Computed values

Y3PtAl3Si2 (P-62m) / r2SCAN / field gradient Vzz (Pt): 0.28 ×10²¹ V/m² / field gradient's asymmetry (Pt): 0.00
FeOsTe4 (P2/m) / r2SCAN / field gradient Vzz (Os): -11.6 ×10²¹ V/m² / field gradient's asymmetry (Os): 0.39 / quadrupole coupling size (Os): 241 MHz / highest NQR line (Os): 124 MHz
tetragonal InZnAu4Sr (#119) / r2SCAN / field gradient Vzz (Au): 12.0 ×10²¹ V/m² / field gradient's asymmetry (Au): 0.07
orthorhombic GaOsThY (#38) / r2SCAN / field gradient Vzz (Th): -20.2 ×10²¹ V/m² / field gradient's asymmetry (Th): 0.89 / quadrupole coupling size (Th): 1521 MHz / highest NQR line (Th): 409 MHz
tetragonal ZnAuPdMn (#119) / r2SCAN / field gradient Vzz (Pd): 0.84 ×10²¹ V/m²
Na2GeIr2S6 (C2/m) / r2SCAN / field gradient Vzz (Ir): 7.78 ×10²¹ V/m² / field gradient's asymmetry (Ir): 0.29 / quadrupole coupling size (Ir): 153 MHz / highest NQR line (Ir): 77.8 MHz
trigonal AuNi8Zr3 (#156) / r2SCAN / field gradient Vzz (Au): -2.02 ×10²¹ V/m² / field gradient's asymmetry (Au): 0.00 / quadrupole coupling size (Au): 26.7 MHz / highest NQR line (Au): 13.3 MHz
orthorhombic In2CuIr (#38) / r2SCAN / field gradient Vzz (Ir): 12.3 ×10²¹ V/m² / field gradient's asymmetry (Ir): 0.09 / quadrupole coupling size (Ir): 244 MHz / highest NQR line (Ir): 122 MHz
tetragonal Hg4Te2SeS (#121) / r2SCAN+rVV10 / field gradient Vzz (Hg): -2.58 ×10²¹ V/m² / field gradient's asymmetry (Hg): 0.92 / quadrupole coupling size (Hg): 24.2 MHz / highest NQR line (Hg): 13.7 MHz
tetragonal Zn4AuCu4 (#139) / r2SCAN / field gradient Vzz (Au): -3.28 ×10²¹ V/m² / field gradient's asymmetry (Au): 0.00
Nb2RhPt (I4/mmm) / r2SCAN / field gradient Vzz (Nb): -0.92 ×10²¹ V/m² / quadrupole coupling size (Nb): 7.10 MHz / highest NQR line (Nb): 1.18 MHz / field gradient Vzz (Pt): -2.60 ×10²¹ V/m² / field gradient's asymmetry (Pt): 0.00
monoclinic IrMgCa2O6 (#12) / r2SCAN / field gradient Vzz (Ir): 2.18 ×10²¹ V/m² / field gradient's asymmetry (Ir): 0.96 / quadrupole coupling size (Ir): 43.0 MHz / highest NQR line (Ir): 24.6 MHz